Simulation summary

compound & space group & functional & C$_{V}$/V (r2SCAN+U, harmonic, T = 298 K) [MJ/(m³·K)] \\
\hline
Li$_{4}$O$_{5}$W & Cm & r²SCAN+U & 3.50 \\
AlO$_{3}$Ti & Pnma & r²SCAN+U & 3.20 \\